Simulation summary

Formula  Symmetry  System  Functional  Remark  top zone-centre optical mode [cm^-1]
Y2CSe  P63/mmc  -  HSE06  without LO-TO splitting  544
InGa2Al3Sb6 (indium gallium aluminum antimonide)  P3m1  (11-20) biaxial strain, ε = +1%  r2SCAN  without LO-TO splitting  322